Calculations on a short-circuited W(110)/Hf₀.₅Zr₀.₅O₂(001)/W(110) capacitor with a polar Pca2_1 film (8 cation planes thick, ordered alloy, bcc W strained to fit the film, abrupt single-domain model, polarization counted from cubic fluorite, with 1/2 O removed and 1/2 N added for each outermost cation at its top interface, at the bottom electrode) with PBEsol with a finer k-mesh on r²SCAN+rVV10 geometries (remark: the same calculation in r2SCAN+rVV10 missed its lab check; includes any change in the interface's bonding) yield a change in the electron barrier on polarization switching (pointing away from the electrode minus toward it) of -0.36 eV. With RPBE on r²SCAN+rVV10 geometries, we obtain for a shorted capacitor of polar (Pca21) ZrO2 (001) between Ta-ended TaN(111) electrodes (8 cation planes thick, rock-salt TaN strained to fit the film, abrupt single-domain model, polarization counted from cubic fluorite) (remark: the same calculation in r2SCAN+rVV10 missed its lab check; an electrode reconstructed; includes any change in the interface's bonding) a change in the electron barrier on polarization switching (pointing away from the electrode minus toward it) of -0.54 eV. Calculations on a (001) slab of Hf₀.₅Zr₀.₅O₂ in the polar orthorhombic Pca2_1 phase between the VO₂ faces of shorted SrVO₃(001) electrodes (8 cation planes thick, ordered alloy, cubic perovskite SrVO3 strained to fit the film, abrupt single-domain model, polarization counted from cubic fluorite) with RPBE on r²SCAN+rVV10 geometries (remark: the same calculation in r2SCAN+rVV10 missed its lab check; the electrode is strained by up to 6.8%; an electrode reconstructed; sensitive to spin; includes any change in the interface's bonding) yield a change in the electron barrier on polarization switching (pointing away from the electrode minus toward it) of -0.07 eV. Calculations on a shorted MIM capacitor with a wurtzite GaN(0001) dielectric and W(110) electrodes (8 cation planes thick, bcc W strained to fit the film, single domain) with LDA on r²SCAN+rVV10 geometries (remark: the same calculation in r2SCAN+rVV10 missed its lab check; an interface reacted; a band edge is near the Fermi level in r2SCAN+rVV10, so carriers may spill into the film; includes any change in the interface's bonding) yield a change in the electron barrier on polarization switching (pointing away from the electrode minus toward it) of -0.96 eV. Calculations on an IrAl(001)/BaTiO₃(001)/IrAl(001) capacitor (P4mm film, Ir-terminated electrodes) under short-circuit boundary conditions (16 cation planes thick, ending in TiO2 below and BaO above, CsCl-type IrAl strained to fit the film, abrupt single-domain model, at the bottom electrode) with PBEsol with a finer k-mesh on r²SCAN+rVV10 geometries (remark: the same calculation in r2SCAN+rVV10 missed its lab check; the electrode is strained by up to 6.2%; a band edge may be pinned at the Fermi level; carriers spilled into the film in r2SCAN+rVV10, so barriers and fields reflect a pinned band edge, not the interface; includes any change in the interface's bonding) yield a change in the electron barrier on polarization switching (pointing away from the electrode minus toward it) of 0.35 eV. With PBEsol on r²SCAN+rVV10 geometries, we obtain for a shorted MIM capacitor with a wurtzite GaN(0001) dielectric and Pd(111) electrodes (8 cation planes thick, fcc Pd strained to fit the film, abrupt single-domain model) (remark: the same calculation in r2SCAN+rVV10 missed its lab check; includes any change in the interface's bonding) a change in the electron barrier on polarization switching (pointing away from the electrode minus toward it) of 0.21 eV. Calculations on a shorted metal-ferroelectric-metal structure of Pca2_1 HfO₂(111) with N-terminated WN(0001) as top and bottom electrodes (6 cation planes thick, NiAs-type WN strained to fit the film, abrupt single-domain model, polarization counted from cubic fluorite) with LDA on r²SCAN+rVV10 geometries (remark: the same calculation in r2SCAN+rVV10 missed its lab check; the electrode is strained by up to 5.0%; an electrode reconstructed; includes any change in the interface's bonding) yield a change in the electron barrier on polarization switching (pointing away from the electrode minus toward it) of -0.82 eV. Calculations on a short-circuited Mo(110)/Hf₀.₅Zr₀.₅O₂(001)/Mo(110) capacitor with a polar Pca2_1 film (8 cation planes thick, ordered alloy, bcc Mo strained to fit the film, abrupt single-domain model, polarization counted from cubic fluorite, with Al in place of all the outermost cations and 1/2 O removed for each outermost cation at its top interface, at the top electrode) with PBEsol with a finer k-mesh on r²SCAN+rVV10 geometries (remark: the same calculation in r2SCAN+rVV10 missed its lab check; includes any change in the interface's bonding) yield a change in the electron barrier on polarization switching (pointing away from the electrode minus toward it) of 1.60 eV. Calculations on a shorted metal-ferroelectric-metal structure of Pca2_1 Hf₀.₅Zr₀.₅O₂(001) with O-terminated RuO₂(100) as top and bottom electrodes (8 cation planes thick, ordered alloy, rutile RuO2 strained to fit the film, abrupt single-domain model, polarization counted from cubic fluorite) with RPBE on r²SCAN+rVV10 geometries (remark: the same calculation in r2SCAN+rVV10 missed its lab check; sensitive to spin; includes any change in the interface's bonding) yield a change in the electron barrier on polarization switching (pointing away from the electrode minus toward it) of 1.46 eV. Calculations on a shorted capacitor of polar (Pca21) Hf0.5Zr0.5O2 (111) between Ag(111) electrodes (6 cation planes thick, ordered alloy, fcc Ag strained to fit the film, abrupt single-domain model, polarization counted from cubic fluorite) with RPBE on r²SCAN+rVV10 geometries (remark: the same calculation in r2SCAN+rVV10 missed its lab check; the electrode is strained by up to 6.6%; an electrode reconstructed; includes any change in the interface's bonding) yield a change in the electron barrier on polarization switching (pointing away from the electrode minus toward it) of 0.64 eV. Calculations on a short-circuited Ti(0001)/HfO₂(001)/Ti(0001) capacitor with a polar Pca2_1 film (8 cation planes thick, hcp Ti strained to fit the film, abrupt single-domain model, polarization counted from cubic fluorite) with LDA on r²SCAN+rVV10 geometries (remark: the same calculation in r2SCAN+rVV10 missed its lab check; includes any change in the interface's bonding) yield a change in the electron barrier on polarization switching (pointing away from the electrode minus toward it) of 0.21 eV. With TASK on r²SCAN+rVV10 geometries, we obtain for a wurtzite Al₀.₆₇Sc₀.₃₃N(0001) film sandwiched between Rh-terminated RhAl(001) electrodes under short-circuit conditions (8 cation planes thick, ordered alloy with zigzag chains of the rarer cation, CsCl-type RhAl strained to fit the film, abrupt single-domain model) (remark: the same calculation in r2SCAN+rVV10 missed its lab check; the electrode is strained by up to 5.3%; includes any change in the interface's bonding) a change in the electron barrier on polarization switching (pointing away from the electrode minus toward it) of 1.02 eV. Calculations on a short-circuited SrRuO₃/PbTiO₃/SrRuO₃ (001) capacitor with a tetragonal P4mm film and SrO-terminated electrodes (17 cation planes thick, ending in TiO2, cubic perovskite SrRuO3 strained to fit the film, abrupt single-domain model, with Zr in place of all the outermost cations at its top interface, at the bottom electrode) with PBEsol on r²SCAN+rVV10 geometries (remark: the same calculation in r2SCAN+rVV10 missed its lab check; sensitive to spin; a band edge is near the Fermi level in r2SCAN+rVV10, so carriers may spill into the film; carriers spilled into the film in r2SCAN+rVV10, so barriers and fields reflect a pinned band edge, not the interface; includes any change in the interface's bonding) yield a change in the electron barrier on polarization switching (pointing away from the electrode minus toward it) of 1.72 eV. With PBEsol with a finer k-mesh on r²SCAN+rVV10 geometries, we obtain for a shorted MIM capacitor with a wurtzite AlN(0001) dielectric and V(110) electrodes (8 cation planes thick, bcc V strained to fit the film, abrupt single-domain model) (remark: the same calculation in r2SCAN+rVV10 missed its lab check; includes any change in the interface's bonding) a change in the electron barrier on polarization switching (pointing away from the electrode minus toward it) of -0.96 eV. With PBEsol with a finer k-mesh on r²SCAN+rVV10 geometries, we obtain for a shorted capacitor of wurtzite Al0.67Sc0.33N (0001) between Pt(111) electrodes (6 cation planes thick, ordered alloy with zigzag chains of the rarer cation, fcc Pt strained to fit the film, abrupt single-domain model) (remark: the same calculation in r2SCAN+rVV10 missed its lab check; the film is so thin that its interfaces distort its middle; includes any change in the interface's bonding) a change in the electron barrier on polarization switching (pointing away from the electrode minus toward it) of -0.20 eV. With spin-polarized r²SCAN+rVV10 on geometries relaxed without spin, we obtain for a RhAl(001)/BaTiO₃(001)/RhAl(001) capacitor (P4mm film, Rh-terminated electrodes) under short-circuit boundary conditions (17 cation planes thick, ending in BaO, CsCl-type RhAl strained to fit the film, abrupt single-domain model) (remark: the same calculation in r2SCAN+rVV10 missed its lab check; the electrode is strained by up to 5.7%; includes any change in the interface's bonding) a change in the electron barrier on polarization switching (pointing away from the electrode minus toward it) of -0.03 eV. Calculations on a wurtzite Zn₀.₆₇Mg₀.₃₃O(0001) film sandwiched between N-terminated TiN(111) electrodes under short-circuit conditions (8 cation planes thick, ordered alloy with zigzag chains of the rarer cation, rock-salt TiN strained to fit the film, abrupt single-domain model) with r²SCAN+rVV10 (remark: this method missed its lab check; the electrode is strained by up to 6.1%; an electrode reconstructed; a band edge is near the Fermi level in r2SCAN+rVV10, so carriers may spill into the film; includes any change in the interface's bonding) yield a change in the electron barrier on polarization switching (pointing away from the electrode minus toward it) of -0.84 eV, a change in the electron barrier on polarization switching (pointing away from the electrode minus toward it, scaled to a thick film) of -0.80 eV and an effective screening length of -0.043 Å. Calculations on a shorted metal-ferroelectric-metal structure of Pca2_1 Hf₀.₅Zr₀.₅O₂(001) with Zr-terminated ZrB₂(0001) as top and bottom electrodes (8 cation planes thick, ordered alloy, AlB2-type ZrB2 strained to fit the film, abrupt single-domain model, polarization counted from cubic fluorite) with TASK on r²SCAN+rVV10 geometries (remark: the same calculation in r2SCAN+rVV10 missed its lab check; includes any change in the interface's bonding) yield a change in the electron barrier on polarization switching (pointing away from the electrode minus toward it) of 0.50 eV. Calculations on a short-circuited Ru(0001)/Hf₀.₅Zr₀.₅O₂(111)/Ru(0001) capacitor with a polar Pca2_1 film (6 cation planes thick, ordered alloy, hcp Ru strained to fit the film, abrupt single-domain model, polarization counted from cubic fluorite, with 1/4 O added for each outermost cation at its top interface, at the top electrode) with r²SCAN+rVV10 (remark: this method missed its lab check; includes any change in the interface's bonding) yield a change in the electron barrier on polarization switching (pointing away from the electrode minus toward it) of -0.07 eV, a change in the electron barrier on polarization switching (pointing away from the electrode minus toward it, scaled to a thick film) of -0.07 eV and an effective screening length of -0.009 Å. With PBEsol with a finer k-mesh on r²SCAN+rVV10 geometries, we obtain for a short-circuited LaNiO₃/BaTiO₃/LaNiO₃ (001) capacitor with a tetragonal P4mm film and NiO₂-terminated electrodes (17 cation planes thick, ending in BaO, cubic perovskite LaNiO3 strained to fit the film, abrupt single-domain model) (remark: the same calculation in r2SCAN+rVV10 missed its lab check; sensitive to spin; a band edge is near the Fermi level in r2SCAN+rVV10, so carriers may spill into the film; includes any change in the interface's bonding) a change in the electron barrier on polarization switching (pointing away from the electrode minus toward it) of 0.57 eV. With RPBE on r²SCAN+rVV10 geometries, we obtain for a shorted capacitor of polar (Pca21) HfO2 (001) between Pd(111) electrodes (8 cation planes thick, fcc Pd strained to fit the film, abrupt single-domain model, polarization counted from cubic fluorite) (remark: the same calculation in r2SCAN+rVV10 missed its lab check; the electrode is strained by up to 5.3%; an electrode reconstructed; includes any change in the interface's bonding) a change in the electron barrier on polarization switching (pointing away from the electrode minus toward it) of -0.38 eV. With PBEsol with a finer k-mesh on r²SCAN+rVV10 geometries, we obtain for a shorted capacitor of polar (Pca21) HfO2 (001) between Hf(0001) electrodes (8 cation planes thick, hcp Hf strained to fit the film, abrupt single-domain model, polarization counted from cubic fluorite) (remark: the same calculation in r2SCAN+rVV10 missed its lab check; the electrode is strained by up to 5.6%; includes any change in the interface's bonding) a change in the electron barrier on polarization switching (pointing away from the electrode minus toward it) of -0.43 eV. With r²SCAN+rVV10, we obtain for a short-circuited SrRuO₃/BaTiO₃/SrRuO₃ (001) capacitor with a tetragonal P4mm film and RuO₂-terminated electrodes (17 cation planes thick, ending in BaO, at -3% biaxial strain, cubic perovskite SrRuO3 strained to fit the film, abrupt single-domain model) (remark: this method missed its lab check; sensitive to the k-mesh; sensitive to spin; carriers spilled into the film in r2SCAN+rVV10, so barriers and fields reflect a pinned band edge, not the interface; includes any change in the interface's bonding) a change in the electron barrier on polarization switching (pointing away from the electrode minus toward it) of 1.44 eV, a change in the electron barrier on polarization switching (pointing away from the electrode minus toward it, scaled to a thick film) of 1.84 eV and an effective screening length of 0.156 Å. With r²SCAN+rVV10, we obtain for wurtzite GaN(0001) sandwiched between short-circuited Re(0001) electrodes (8 cation planes thick, hcp Re strained to fit the film, abrupt single-domain model) (remark: this method missed its lab check; includes any change in the interface's bonding) a change in the electron barrier on polarization switching (pointing away from the electrode minus toward it) of -0.91 eV, a change in the electron barrier on polarization switching (pointing away from the electrode minus toward it, scaled to a thick film) of -0.88 eV and an effective screening length of -0.029 Å.